First-principles data

optB88-vdW//rev-vdW-DF2 run on the reaction AlI3* → AlI2* + I* on Al-terminated θ-CuAl2(001) precovered with 8.2 Cl per nm², 1.46 nm² cell (remark: the same calculation in rev-vdW-DF2 missed its lab check on clean surfaces' barriers; the surface itself rearranges; the layer rearranges into a higher form than its reference, and a lower one may exist) finished: activation barrier from the adsorbed reactant = 0.98 eV
DFT-r2SCAN run on tetragonal Ta4N3 [I4/mmm], H interstitial, lowest-energy site, H coordinated by 6 Ta finished: Bader charge of H = -0.67 e, Bader volume of H = 4.4 Å³
DFT-r2SCAN run on Ge at the Σ11 (113)[1-10] symmetric tilt grain boundary of fcc Cu, on the most open Cu site of the GB, 1 solute/0.85 nm² (remark: this method missed its lab check) finished: segregation energy from a substitutional site in bulk Cu (negative if bound) = -0.14 eV
ωB97M-V/SMD//B3LYP-D4 run on the aqueous oxidation of the Ge-Si bond of Ge(SiH3)2(OH)-SiH3 (a cluster model of SiGe) by peracetic acid with HF, 3 further explicit waters, etchant at 1 mol/L, its parts already together, one-step oxidation (remark: this method missed its lab check; the change with temperature is unreliable; ωB97M-V's barriers for Ge and SiGe are far above those from measured etch rates) finished: Gibbs energy barrier at 80 °C (largest rise from the reactants or any minimum reached first, even off the path) = 82.9 kJ/mol, log10 of the Eyring rate per bond in s⁻¹ (80 °C, 1 mol/L of preassociated etchant) = 0.6